Formula	Symmetry	System	Theory	Remark	Result
B/P co-doped amorphous silica (3 B and 2 P per 14 Si, Si28B6P4O75 supercell)	-	reaction P-O + CH3OH → P-OCH3 + H-O of one molecule with one P-O bond, single site picked for low TS energy, d(P–O) = 1.56 Å, attacked P coordination 4 O, leaving O coordination 1 P + 1 Si, ∠P–O–Si = 147°	r²SCAN+rVV10	this method missed its lab check on reaction energies; the glass is a bond-switching model	free energy change of the reaction at 25 °C with every gaseous species at 1 bar -0.09 eV; free energy change of the reaction at 400 °C with every gaseous species at 1 bar 0.59 eV; free energy change of the reaction at 900 °C with every gaseous species at 1 bar 1.44 eV
dissociation of adsorbed Si2Cl6 into SiCl2SiCl3* and Cl* on the Co/Si-terminated (100) surface of CoSi at a Cp precoverage of 1.9 nm⁻²	-	A = 1.56 nm²	harmonic transition-state theory on RPBE//rev-vdW-DF2	may be too fast, as any rise to the separated fragments isn't counted; the reactant is unbound in this method, so this means little	log₁₀ of the forward rate constant k_f (s⁻¹) at 200 °C 12.3; log₁₀ of the forward rate constant k_f (s⁻¹) at 300 °C 12.4; log₁₀ of the forward rate constant k_f (s⁻¹) at 400 °C 12.4
orthorhombic (oIII, Pca2_1) HfO2 with 1.56% of its oxygen sites left vacant without charge compensation	-	(001) film, in-plane strain 0% (biaxial), Hf32O63 cell, uniform P → −P path via the tetragonal structure	HSE06 on r²SCAN+rVV10 geometries	-	calculated electronic band gap (at the transition state) 2.67 eV
diamond cubic Si	Fd-3m	vacancy–Li complex (Vac_Si–Li_i), charge +1, spin 1, about C3v symmetry, nucleus: Si with 4 Si at 2.36 Å, 5.82 Å from the atom with the most spin, mean of 3 alike	DD-PBE0 on HSE06 geometries	the isotropic part lacks core polarization	²⁹Si isotropic hyperfine coupling constant -4.00 MHz; anisotropic part b of the silicon-29 hyperfine interaction (where A∥ = a + 2b) -0.86 MHz
interfacial Ni at coincident Ru(0001)/3C-SiC(111) (Si-terminated)	-	one solute atom per 0.76 nm², with SiC strained 1.4% and 1.4% to fit a 4:3 surface-cell match at 30° rotation	GGA-PBEsol	the same calculation in r2SCAN missed its lab check; an idealized interface, with no sites tried inside the SiC; includes a transfer of charge that parted faces wouldn't have	Rice-Wang change in work of separation per solute atom, solute on the SiC fracture surface (negative if embrittling) 0.33 eV
gaseous GeMeCl2	-	name: dichloro(methyl)germanium	binary-encounter-Bethe (BEB) theory on G0W0 levels//ωB97X-D3(BJ)	this method missed its lab check	maximum total ionisation cross section by electron impact 13.6 Å²
gas-phase abstraction ScCp2Cl + H → ScCp2 + HCl	-	-	transition-state theory with Eckart tunneling on PW6B95-D3(BJ)//ωB97X-D3(BJ)	not checked against measurements	log₁₀ of the rate coefficient in cm³ molecule⁻¹ s⁻¹ at 100 °C in the high-pressure limit -15.3; log₁₀ of the rate coefficient in cm³ molecule⁻¹ s⁻¹ at 200 °C in the high-pressure limit -14.0; log₁₀ of the rate coefficient in cm³ molecule⁻¹ s⁻¹ at 300 °C in the high-pressure limit -13.3; log₁₀ of the rate coefficient in cm³ molecule⁻¹ s⁻¹ at 400 °C in the high-pressure limit -12.8
otherwise H-saturated Ge(001)(2×1)	-	reaction B2H6(g) → BH3* + BH3(g) (dissociative adsorption; one BH3 stays on the Ge atom) at the two atoms of one dimer (bare Ge and bare P), surface supercell of 2.56 nm²	r²SCAN+rVV10	this method missed its lab check on barriers; a lower path may exist; no saddle was found; the path ends above the lowest product, and the step's own rise may be far lower	E_a,overall incl. desorption (largest energy increase from any state to a later one) 1.52 eV